{"formula": "α-cristobalite SiO2(101) with 4.9 single silanols per nm²", "case": "band of the Si-O stretch of OH bonded to Si (mixed with the bend of OH bonded to Si; motion of the slab's own bonds; the higher in wavenumber of 2 such; one mode per cell) at the reacting site before the step O-MoOCl3* + H2S → O-MoOCl2(SH)* + HCl (earlier: MoOCl4 binds at O-H and loses Cl as HCl), 1.6 nm² cell", "xc": "r2SCAN+rVV10", "mean internuclear distance r of the bonds taking part in the stretch [angstrom]": 1.633, "longitudinal interatomic force constant (Cartesian IFC) of the bond [eV/Å²]": 25.4, "proportion of the band due to the named motion [%]": 48}